Calculated properties

Crystal & Space group & Case & Method & V/N [A^3/atom] \\
\hline
Zr3IrRh2Zn3 & P-62m, no. 189 & - & r2SCAN+rVV10 & 16.6 \\
Nb4Si3GeSe4 & I-42m, no. 121 & - & r2SCAN+D3(BJ) & 18.4 \\
MgIr2Sn2 & P-3m1, no. 164 & - & HSE06 & 18.6 \\
ordered Cs0.75Rb1.25S & Pm, no. 6 & - & r2SCAN & 37.7 \\
ScZrAl & I4mm, no. 107 & - & r2SCAN & 21.0 \\
Fe2Co3Ge & P-3m1, no. 164 & - & HSE06 & 11.8 \\
CaCd2Zn2S5 & R3m, no. 160 & - & LDA & 22.9 \\
In2AlNAs2 & I-4m2, no. 119 & ε_biax = +1% in the (001) plane & PET-OMat-S (machine-learned potential) & 22.7 \\
Sr2HfPtO6 & C2/m & +3% biaxial strain in the (001) plane & r2SCAN & 13.4 \\
In3BPSb3 & R3m, no. 160 & - & r2SCAN & 28.5 \\
Ca2MgRu2 & Immm, no. 71 & - & PBEsol & 21.3 \\
HfNbP2 & R3m & - & SCAN & 16.9 \\